the reaction RhCp(CO)2* → RhCp(CO)* + CO* on Rh(211) precovered with 7.9 O per nm² (supercell area of 1.78 nm²) was studied in rev-vdW-DF2 (remark: this method missed its lab check on clean surfaces' barriers; the barrier may be too high, as the path starts above the reactants' lowest state; the layer rearranges into a higher form than its reference, and a lower one may exist), where its apparent activation energy relative to the gas-phase reactant equals -1.61 eV and its difference in gas-referenced transition-state energy between the covered and clean surfaces (covered − clean) equals 3.00 eV. Within HSE06, Pt$_{Si}$ in zinc blende SiGe (an ordered alloy, charge +1, spin 1/2, about C3v symmetry, nucleus: Ge with 4 Si at 2.40 to 2.41 Å, 6.12 Å from the atom with the most spin, mean of 3 alike) (remark: sensitive to the k-mesh; the isotropic part lacks core polarization) is found to have an a$_{iso}$(⁷³Ge) of -3.98 MHz and a ⁷³Ge dipolar hyperfine constant T (A∥ = a$_{iso}$ + 2T) of -0.90 MHz. Within transition-state theory on r2SCAN+rVV10, the reaction Si-H + HBr → Si-Br + H2 of one molecule with one Si-H bond in hydrogenated amorphous silicon carbonitride (SiCN:H) with 21% H (modelled as Si46N32C26H28) (at one 1.49 Å bond picked as typical, with the attacked Si bonded to 1 H, 1 N and 2 C, and the leaving H to 1 Si) (remark: not checked against measurements; the glass is a bond-switching model; no tunnelling or back reaction) is found to have a log10 of the pre-exponential factor in s⁻¹ at 25 °C, including the zero-point contribution of 13.9, a log10 of the pre-exponential factor in s⁻¹ at 400 °C, including the zero-point contribution of 13.3 and a log10 of the pre-exponential factor in s⁻¹ at 900 °C, including the zero-point contribution of 13.1. The band of the symmetric C-H stretch of CH3 bonded to Si (3 modes per cell) at the reacting site before the step O-SiMe3* + SiCl4 → O-SiCl3* + SiMe3Cl (earlier: SiMe3(NMe2) binds at O-H and loses NMe2 as HNMe2) on alpha-cristobalite SiO$_{2}$ (101) surface carrying 4.9 × 10¹⁴ single silanols/cm² (1.6 nm² surface cell) was studied in HSE06-D3(BJ) (remark: such values missed their lab check in r2SCAN+rVV10), where its harmonic band position averaged over modes with intensities as weights equals 3035 cm^-1. Within r2SCAN on HSE06 geometries, S on Ge's site next to a vacancy of Ge in diamond-cubic Ge (Fd-3m) (at the measured lattice, charge +1, spin 1/2, about Cs symmetry, nucleus: Ge with 4 Ge at 2.45 to 2.46 Å, 4.16 Å from the atom with the most spin) (remark: probably depends on the cell's size; sensitive to the k-mesh; rough, as it's sensitive to the k-mesh; the isotropic part lacks core polarization) is found to have an a$_{iso}$(⁷³Ge) of -6.64 MHz and a ⁷³Ge dipolar hyperfine constant T (A∥ = a$_{iso}$ + 2T) of -2.17 MHz. Within rev-vdW-DF2 on r2SCAN+rVV10 geometries, one Ar atom in non-crystalline LaAlO$_{3}$ (remark: not checked against measurements; a learned potential made the glass; in some cells counted from a lower form of the glass, or a structure isn't fully relaxed) is found to have an E$_{sol}$ (most stable site, vs. free gas, < 0 if bound, median of 5 cells) of 0.92 eV. An N atom (bonded to 2 C and Hf) of intact adsorbed Hf(NEtMe)4 on clean W(110) (areal coverage of 0.67 per square nanometer) was studied in r2SCAN on r2SCAN+rVV10 geometries, where its Bader effective charge of nitrogen in the ground state equals -1.29 e. Within r2SCAN+rVV10, the reaction HBr(g) → Br(surface) + 1/2 H2(g) on Br-covered CoSi$_{2}$(111), Si-Co-Si trilayer terminated (16.4 Br per nm², starting from the bare surface) (1.10 nm² supercell) (remark: not checked against measurements; a rebuilt layer, which a real surface needn't reach; r2SCAN+rVV10's magnetism here may be an artefact) is found to have an average ΔE of reaction over the coverage range from zero to the present coverage of -0.71 eV.